DFT results

cyclo[CH(O)CH2CHCHCHCHCH2CH] adsorbed on Cu(111) by RPBE//rev-vdW-DF2 (remark: the same calculation in rev-vdW-DF2 missed its lab check) -> formation energy (against H2O(g), CH4(g) and H2(g)) 12.55 eV
monoclinic HfO2 in P21/c, In on Hf's site next to a vacancy of O, charge -2, spin 1/2, on the O site with 3 Hf at a mean 2.08 Å, about C1 symmetry, nucleus: In with 3 O at 2.17 to 2.36 Å, part of the defect, 3.06 Å from the atom with the most spin by PBEsol on HSE06 geometries -> net spin on the atom (in its Voronoi cell) 0.048 electrons
Gd-doped zinc-blende Al$_{0.83}$Sc$_{0.17}$N (2.08% of cations replaced), zero external stress, random alloy modelled by one Al$_{39}$Sc$_{8}$GdN$_{48}$ SQS by r2SCAN+rVV10 (remark: not checked against measurements) -> lattice constant a 4.468 Å
gas-phase reaction Hf(vinyl)(OMe)3 → HfH(OMe)3 + C2H2 by transition-state theory on ωB97M(2)//PBE0-D3(BJ) (remark: not checked against measurements) -> log10 of the high-pressure rate constant in s⁻¹ (200 °C) -9.3, log10 of the high-pressure rate constant in s⁻¹ (300 °C) -5.3, log10 of the high-pressure rate constant in s⁻¹ (400 °C) -2.5
amorphous SiO$_{2}$ bearing 4.1 OH groups per square nanometer, C atom (in a molecule with no bond to the surface; bonded to 2 O and C) of intact adsorbed CF3COOH, adsorbed at a surface density of 0.69 × 10¹⁴ per cm² by PBEsol ΔSCF on r2SCAN+rVV10 geometries (remark: its lab check passed, but had no case like this; one small patch, and a learned potential made the glass; the surface is metastable, as it has a lower form) -> core-level C 1s binding energy (from the vacuum level of the adsorbate-free surface, calibrated to one measured line) 295.49 eV
*RuI$_{2}$ → *RuI + *I over Ru(0001) by harmonic transition-state theory on r2SCAN+rVV10//rev-vdW-DF2 (remark: the same calculation in rev-vdW-DF2 missed its lab check on barriers) -> log10 of the forward rate constant in s⁻¹ (200 °C) 11.7, log10 of the forward rate constant in s⁻¹ (300 °C) 11.8, log10 of the forward rate constant in s⁻¹ (400 °C) 11.9
[Ni(C$_{7}$H$_{5}$O$_{2}$)(H$_{2}$O)$_{5}$]⁺ dissolved in water, octahedral, triplet, ligand bound by 1 carboxyl O; ligand, in any protonation state: benzoate by ωB97M-V/SMD//B3LYP-D4 with no outer waters -> intrinsic atomic orbital charge on Ni 1.40 e, intrinsic atomic orbital charge on the benzoate ligand -0.74 e, mean intrinsic atomic orbital charge per water ligand 0.07 e, intrinsic atomic orbital charge on the most positive H 0.434 e, spin population on Ni 1.78
titanium silicide (TiSi) in #62, $\mathrm{Al_{Si}}$ center by DFT-r2SCAN (remark: not checked against measurements) -> formation energy relative to that of Al's most stable site (extreme Ti-rich limit, where a native defect costs no energy) 0.00 eV, formation energy relative to that of Al's most stable site (extreme Si-rich limit, where a native defect costs no energy) 2.27 eV, formation energy relative to that of Al's most stable site (chemical potentials midway between their two extremes) 0.00 eV
Sr-Pd-Al compound Sr$_{2}$Pd$_{2}$Al in #43, crystal structure from r2SCAN, cell edges c, a, b in order of increasing length by LAK -> ballistic conductance per area (across the (001) plane) 0.189 ×10¹⁵ S/m², ballistic conductance per area (across the (100) plane) 0.218 ×10¹⁵ S/m², ballistic conductance per area (across the (010) plane) 0.290 ×10¹⁵ S/m², ballistic conductance per area (across the (110) plane) 0.242 ×10¹⁵ S/m², ballistic conductance per area (across the (101) plane) 0.203 ×10¹⁵ S/m², ballistic conductance per area (across the (011) plane) 0.210 ×10¹⁵ S/m²
amorphous In-Ga-Zn oxide (In:Ga:Zn = 1:1:4), O atom (bonded to 4 Zn; 2.63 Å from the defect) at an O vacancy holding two H (charge 0; as two H on metals; the missing O was bonded to 1 In and 3 Zn; nearest metals Zn at 1.9 Å, Zn at 2.1 Å, Zn at 2.3 Å, In at 2.6 Å and Zn at 3.1 Å) by DFT-r2SCAN (remark: not checked against measurements; a learned potential made the glass; with the core hole its sign may differ) -> initial-state O 1s binding-energy shift (relative to its element's mean in the defect-free film) -0.01 eV, initial-state O 1s binding-energy shift (relative to the same atom without the defect) -0.13 eV
an O vacancy holding one H in amorphous InGaZnO4, mean over sites, Fermi level at the conduction band minimum, against ½O2 and ½H2 by HISS (remark: a learned potential made the glass; not checked against measurements; some of its traps are shallow in r2SCAN, and may ionise in a larger cell) -> formation energy (charge -1) 4.76 eV
oxygen-vacancy–hydrogen complex near the interface of an amorphous Al$_{2}$O$_{3}$ film on amorphous InGaZn$_{4}$O$_{7}$, at a depth of 1.0 Å in amorphous InGaZn$_{4}$O$_{7}$ from interface 1 by HISS (remark: one site in one model; the glass itself may hold the carrier; the passivant doesn't stay bonded at the defect; includes a wider rearrangement of the stack; its depth differs with its charge; the same calculation in HSE06 missed its lab check) -> transition level above valence band of amorphous InGaZn4O7 (+3/+1) 2.75 eV